Calculated properties

[r2SCAN meta-GGA] interstitial O near the interface of SiO2 on 4H-SiC(11-20), 7.4 Å into the 4H-SiC from interface 2, bonded to 1 C + 1 Si at charge 0, bonded to 4 Si at charge -2 (remark: one site in one model; the same calculation in HSE06 missed its lab check): Fermi level above the 4H-SiC VBM at which charge states 0 and -2 have equal formation energy = 2.14 eV